DFT results

Calculations on Ba2PbTiO6 [Fm-3m] with DFT-PBE yield a bulk modulus of 131 GPa.
Calculations on K2AuPSe4 [P21/m] with r²SCAN+rVV10 yield a bulk modulus of 20 GPa.
With DFT-r2SCAN, we obtain for BiAl(BO3)2 [R-3] a bulk modulus of 172 GPa.
Calculations on defect chalcopyrite zinc thiogallate with DFT-r2SCAN yield a bulk modulus of 51 GPa.
With DFT-r2SCAN, we obtain for BiNbSiO6 [P312] a bulk modulus of 168 GPa.
Calculations on YCo2Ru2B4 [Pmmn] with DFT-r2SCAN yield a bulk modulus of 244 GPa.
With r²SCAN+rVV10, we obtain for Cs3AuPbGe3 [Pmm2] a bulk modulus of 19 GPa.
With r²SCAN+rVV10, we obtain for TlGeTe2 [C2/m] a bulk modulus of 22 GPa.
With r²SCAN+rVV10, we obtain for UO2Br2 [Pnma] a bulk modulus of 32 GPa.
Calculations on La2Nb2As2O3 [I4/mmm] with DFT-r2SCAN yield a bulk modulus of 102 GPa.
Calculations on Pd2Sn3Sb [R3m] with DFT-r2SCAN yield a bulk modulus of 90 GPa.
Calculations on Re6OsPd [P-6m2] with DFT-r2SCAN yield a bulk modulus of 366 GPa.
With DFT-r2SCAN, we obtain for Ce2RuIr3 [R-3m] (ISPIN = 1) a bulk modulus of 202 GPa.
Calculations on NbMn [Pm-3m] with DFT-r2SCAN yield a bulk modulus of 233 GPa.
With DFT-r2SCAN, we obtain for Rh8Zn5Te5 [I4/m] a bulk modulus of 117 GPa.
Calculations on Sc2InCl2F5 [P4/mmm] with r²SCAN+rVV10 yield a bulk modulus of 61 GPa.
Calculations on ThAs2 [P4/nmm] with DFT-r2SCAN yield a bulk modulus of 97 GPa.
Calculations on Pa2O [I4_1/amd] with DFT-r2SCAN yield a bulk modulus of 136 GPa.
Calculations on V6ReHg [Pm-3] with DFT-r2SCAN yield a bulk modulus of 212 GPa.
Calculations on Ni2ZnB [Cmcm] (ISPIN = 1) with DFT-r2SCAN yield a bulk modulus of 172 GPa.
Calculations on LaAg4Sb2 [R-3m] (ISPIN = 1) with DFT-r2SCAN yield a bulk modulus of 73 GPa.
With DFT-PBE, we obtain for MoBe2B [R-3m] a bulk modulus of 206 GPa.
Calculations on WMnB [P4/m] with DFT-r2SCAN yield a bulk modulus of 162 GPa.
With DFT-r2SCAN, we obtain for strontium metavanadate (SrV2O6) [C2/m] a bulk modulus of 35 GPa.